Calculated properties

atomic O adsorbed on aminated monoclinic HfO2(001), with 3.8 bridging NH2 and 3.8 bridging OH per nm², coverage 0.95 per nm² by r²SCAN+rVV10 (remark: not checked against measurements; the surface is metastable, as it has a lower form; at best metastable, as a reacted form is lower in r2SCAN+rVV10; a bond of the surface opens) => adsorption energy (negative if bound) -3.09 eV, adsorption energy (against half a free O2 molecule) -0.26 eV
FeCp2 adsorbed on α-cristobalite SiO2(101) with 4.9 single silanols per nm², coverage 0.61 per nm², intact by ωB97M-V//r²SCAN+rVV10 (remark: the same calculation in r2SCAN+rVV10 missed its lab check) => adsorption energy (negative if bound) -0.75 eV
MeCHO adsorbed on 4H-SiC(0001), with one OH on each top Si atom, coverage 1.02 per nm², intact by HSE06-D3//r²SCAN+rVV10 (remark: not checked against measurements; an idealized termination) => adsorption energy (negative if bound) -0.35 eV
AlH3(N(CH3)3) adsorbed on Al/Ir-terminated IrAl(110) by rev-vdW-DF2 (remark: this method missed its lab check) => adsorption energy (negative if bound) -3.66 eV, formation energy (against Al(s), CH4(g), NH3(g) and H2(g)) -1.06 eV
pyridine adsorbed on hydroxylated α-Al2O3(0001), with 15.3 bridging OH per nm², coverage 0.73 per nm², intact by RPA+rSE@PBEsol//r²SCAN+rVV10 (remark: not checked against measurements) => adsorption energy (negative if bound) -0.56 eV
iPrOH adsorbed on amorphous InGaZnO4 with 6.9 OH per nm², coverage 0.86 per nm², intact by HSE06-D3//r²SCAN+rVV10 (remark: not checked against measurements; one small patch, and a learned potential made the glass; the surface is metastable, as it has a lower form) => adsorption energy (negative if bound) -1.03 eV
SiF4 on clean Co(0001), coverage 1.19 per nm², intact by vdW-DF2 (remark: the same calculation in r2SCAN+rVV10 missed its lab check) => adsorption energy (negative if bound) -0.21 eV
Ir(EtCp)(cod) adsorbed on Ir(111) precovered with 5.0 O per nm², 1.61 nm² cell, cod: 1,5-cyclooctadiene by r²SCAN+rVV10//rev-vdW-DF2 (remark: the same calculation in rev-vdW-DF2 missed its lab check on clean surfaces) => adsorption energy (negative if bound) -1.85 eV, change in adsorption energy from the clean surface (positive if weaker) -0.20 eV